Simulation summary

[DD-r2SCANH] rhombohedral BiAlO3 [R-3, rhombohedral], fixed BiGaO3 cell: calculated energy gap = 5.1 eV
[DFT (PBEsol)] hexagonal KPbSb [P6_3mc, hexagonal]: lowest optical phonon frequency at Γ (imaginary shown as negative) = 26.77 1/cm
[WC] tetragonal V7W [I4/mmm, tetragonal]: density of electronic states g(E) within roughly 0.2 eV on either side of the Fermi level = 1.580 states/eV per atom
[DFT (PBEsol)] trigonal SnGe3C2 [P3m1, trigonal], -1.6% biaxial strain parallel to (0001): density of electronic states g(E) within roughly 0.2 eV on either side of the Fermi level = 0.205 states/eV per atom, E_strain = 5.732 meV atom⁻¹, mean in-plane normal stress in the tension-positive convention = -3.122 GPa
[HSE06 hybrid DFT] wurtz-stannite Cu2CdSiSe4, uniaxial strain ε = -1% along [100]: longest Si–X distance (X = first-shell neighbor) = 2.295 Å, mean transverse strain ε_trans = 0.315 %
[PET-MAD-S 1.6 (machine-learned potential)] tetragonal Al2Se5 [I4/m, tetragonal], uniaxial strain ε = +2% along [100]: E_strain = 1.428 meV atom⁻¹, longitudinal stress in uniaxial tension (+) or compression (−) = 0.908 GPa
[HSE06 hybrid DFT] tetragonal V3Al [P4/mmm, tetragonal], -1.6% biaxial strain parallel to (100): density of electronic states g(E) within roughly 0.2 eV on either side of the Fermi level = 0.574 states/eV per atom, mean magnitude of the group velocity on the Fermi surface = 3.222 10⁵ m/s, E_strain = 7.087 meV atom⁻¹, mean in-plane normal stress in the tension-positive convention = -5.133 GPa
[DFT (PBEsol)] monoclinic Mg4O3F2 [C2/m, monoclinic]: average volume per atom = 10 Å³ per atom
[r2SCAN meta-GGA] LaLuO3 [P-6m2]: static dielectric constant ε_0 = 14; vs experiment: LaLuO3 (perovskite, Pnma): static permittivity 22 (single crystal)
[DFT (PBEsol)] trigonal TiVW [P3m1, trigonal]: electrical resistivity at 300 K = 27 μΩ cm
[r2SCAN meta-GGA] Hf4NiZn [Cmmm]: lowest optical phonon frequency at Γ (imaginary shown as negative) = 49.11 1/cm
[BEEF-vdW] rhombohedral AgTaCl6 [R-3, rhombohedral] (remark: without LO-TO splitting): highest Γ-point phonon frequency = 357 1/cm
[r2SCAN meta-GGA] orthorhombic Na2LiTlI4 [Cmmm, orthorhombic], -0.5% biaxial strain parallel to (010): longest Tl–X distance (X = first-shell neighbor) = 3.453 Å, lattice strain Δd/d_0 of the (010) planes = 0.295 %
[DFT (PBEsol)] rhombohedral Be6ZnS2Se5 [R3m, rhombohedral]: single-crystal elastic constant C13 = 38.55 GPa, single-crystal elastic constant C33 = 174.5 GPa, single-crystal elastic constant C44 = 44.21 GPa, polycrystalline Poisson's ratio ν (Hill average) = 0.242, isotropic aggregate V_P = 6.016 km/s, transverse acoustic velocity v_T in polycrystalline form = 3.509 km/s
[DFT (PBEsol)] trigonal Hf6CO2 [P-31m, trigonal]: ΔE_f = -1.4 eV per atom
[HSE06 hybrid DFT] La5TiIn2N2 [I4/mmm] (remark: doubtful: the average over energy may be far from the value at the Fermi level itself, and can even change the other way): density of electronic states g(E) within roughly 0.2 eV on either side of the Fermi level = 0.415 states/eV per atom
[DFT-LDA] trigonal Ca2MgO3 [P-3m1, trigonal]: effective mass of electrons = 0.63 m0
[r2SCAN+SOC] HfNb2MoC4 [P2/m]: ΔE_f = -0.6 eV per atom
[DFT (PBEsol)] tetragonal YSc2InN4 [P4/mmm, tetragonal]: average volume per atom = 12 Å³ per atom
[DFT (PBEsol)] trigonal In4Ga2N5As [P3m1, trigonal]: single-crystal elastic constant C33 = 220.6 GPa, single-crystal elastic constant C44 = 22.45 GPa, polycrystalline Poisson's ratio ν (Hill average) = 0.361, empirical Vickers hardness estimate = 5.451 GPa, isotropic aggregate V_P = 5.030 km/s, transverse acoustic velocity v_T in polycrystalline form = 2.347 km/s
[HSE06 hybrid DFT] cubic Ca3Ag [Pm-3m, cubic]: calculated energy gap = 0.0 eV
[r2SCAN meta-GGA] MgHg2Zn2S5 [R3m]: average volume per atom = 23 Å³ per atom
[r2SCAN meta-GGA] hexagonal Ti5Ta [P-62m, hexagonal]: lowest optical phonon frequency at Γ (imaginary shown as negative) = 82.27 1/cm
[SevenNet-l3i5 (machine-learned potential)] tetragonal CaZn3In [I4mm, tetragonal]: average volume per atom = 21 Å³ per atom
[DFT (PBEsol)] tetragonal ScTiAg [P4/nmm, tetragonal]: ΔE_f = -0.1 eV per atom
[DFT (PBEsol)] trigonal Al6P2AsSb3 [P3m1, trigonal], fixed Ga6P2AsSb3 cell (remark: without LO-TO splitting): highest Γ-point phonon frequency = 436 1/cm
[DFT (PBEsol)] orthorhombic InScO3 [Imma, orthorhombic], fixed YScO3 cell (remark: without LO-TO splitting): highest Γ-point phonon frequency = 652 1/cm
[evGW@r2SCAN] triclinic K4NiSb2S8 [P-1, triclinic]: calculated energy gap = 3.6 eV
[DFT-LDA] monoclinic SrH4O2Cl2 [C2/m, monoclinic]: highest phonon frequency at q = 0 for the cell used in the calculation = 3354 1/cm
[MACE-MPA-0 (machine-learned potential)] tetragonal SrCd3Ga [I4mm, tetragonal] (remark: without LO-TO splitting): highest Γ-point phonon frequency = 150 1/cm
[SevenNet-l3i5 (machine-learned potential)] orthorhombic AlSbO4 [Cmcm, orthorhombic]: average volume per atom = 12 Å³ per atom
[r2SCAN+D3(BJ)] monoclinic SiSSe [C2/m, monoclinic] (remark: without LO-TO splitting): highest Γ-point phonon frequency = 577 1/cm